DFT results

LC-ωPBE-D3(BJ)/SMD//B3LYP-D4 predicts that the aqueous oxidation of the Si-H bond of Si-H at a corner of a ten-atom cage cut from silicon and capped with H, as on a (111) face (a cluster model of silicon) by H2SO5 (3 further explicit waters, etchant at 1 mol/L, its parts already together, one-step oxidation) (remark: this method missed its lab check) has a G<sub>rel</sub> of the reactant complex (RC) at 25 °C, with the infinitely separated reactants set to zero of 24.4 kJ mol⁻¹, a relative Gibbs energy of the TS referenced to separated reactants (Si-O forms, H-O forms, Si-H breaks, O-O breaks, H transfers, 25 °C) of 150.5 kJ mol⁻¹ and a free energy of the product complex with respect to the isolated reactants at 25 °C of -405.1 kJ mol⁻¹.

LC-ωPBE-D3(BJ)/SMD//B3LYP-D4 predicts that Si-N bond breaking by H<sub>2</sub>F<sub>3</sub>⁻(aq) in SiCN modeled as a Si(CH<sub>2</sub>SiH<sub>3</sub>)(OH)<sub>2</sub>-NHSiH<sub>3</sub> cluster (3 further explicit waters, etchant at 1 mol/L, associative path) (remark: this method missed its lab check) has a G<sub>rel</sub> of the reactant complex (RC) at 25 °C, with the infinitely separated reactants set to zero of 33.1 kJ mol⁻¹, a ΔG of TS1 for Si-F bond formation at 25 °C with respect to the separate reactants of 61.2 kJ mol⁻¹, a free energy of the adduct intermediate relative to the isolated reactants at 25 °C of 5.3 kJ mol⁻¹ and a free energy of the product complex with respect to the isolated reactants at 25 °C of -29.9 kJ mol⁻¹.

r2SCAN-D4/SMD//B3LYP-D4 predicts that the aqueous oxidation of the Si-C bond of Si(OSiH3)2(OH)-CH3 (a cluster model of a low-k organosilicate) by peracetic acid (3 further explicit waters, etchant at 1 mol/L, multistep oxidation) (remark: this method missed its lab check) has a G<sub>rel</sub> of the reactant complex (RC) at 25 °C, with the infinitely separated reactants set to zero of 17.1 kJ mol⁻¹, a Gibbs activation energy ΔG‡ of TS1 measured from the separate reactants (3 H transfers with formation of the Si-O bond, 25 °C) of 88.1 kJ mol⁻¹, a free energy of the adduct intermediate relative to the isolated reactants at 25 °C of 70.6 kJ mol⁻¹, a Gibbs energy of the second transition state relative to the separated reactants (C-O forms, Si-C breaks, O-O breaks and 3 H transfers, 25 °C) of 97.1 kJ/mol and a free energy of the product complex with respect to the isolated reactants at 25 °C of -309.6 kJ mol⁻¹.

LC-ωPBE-D3(BJ)/SMD//B3LYP-D4 gives Si-Si oxidation in the SiH(SiH<sub>3</sub>)<sub>2</sub>-SiH<sub>3</sub> silicon cluster model by H<sub>2</sub>O<sub>2</sub>(aq) (1 further explicit water, etchant at 1 mol/L, multistep oxidation) (remark: this method missed its lab check) a G<sub>rel</sub> of the reactant complex (RC) at 25 °C, with the infinitely separated reactants set to zero of 28.2 kJ mol⁻¹, a ΔG of TS1 for Si-O bond formation at 25 °C with respect to the separate reactants of 147.5 kJ mol⁻¹, a Gibbs energy of the uncleaved intermediate referenced to infinitely separated reactants at 25 °C of 141.5 kJ mol⁻¹, a G<sub>rel</sub> of TS2 (Si–O formation, Si–Si and O–O scission, 25 °C, zero at isolated reactants) of 149.5 kJ mol⁻¹ and a free energy of the product complex with respect to the isolated reactants at 25 °C of -445.0 kJ mol⁻¹.